AM05 gives Nb2Cr3Mo (#166) (-0.5% biaxial strain in the (0001) plane) a density of states within about 0.2 eV of the Fermi level of 1.189 states/eV per atom. PBEsol predicts that Ca2PtB (#160) has a density of states within about 0.2 eV of the Fermi level of 0.830 states/eV per atom, a Drude plasma energy (mean over directions) of 4.977 eV, a Drude plasma energy (in the basal plane) of 5.760 eV, a Drude plasma energy (along c) of 2.821 eV, a resistivity times mean free path, ρλ (mean over directions) of 11.71 10⁻¹⁶ Ω m² and a resistivity times mean free path, ρλ (in the basal plane) of 9.103 10⁻¹⁶ Ω m². PBEsol predicts that ScCuMnGe2 (I-4m2) (on the lattice of YCuMnGe2) has a density of states within about 0.2 eV of the Fermi level of 0.591 states/eV per atom, a spin polarisation near the Fermi level of -26.37 % and a largest spin moment on one atom of 2.787 μB. r2SCAN gives LaPdZnGe2 (#119) (-2% biaxial strain in the (110) plane) a density of states within about 0.2 eV of the Fermi level of 0.244 states/eV per atom, an energy relative to the unstrained cell of 8.358 meV/atom and a mean in-plane stress, positive in tension of -3.498 GPa.